Simulation summary

stannic sulfide (Imma, no. 74) | PBEsol+D3(BJ) (remark: doubtful: it includes the strain energy of another functional's geometry) | structural energy difference relative to the I4/m form: 48.03 meV per atom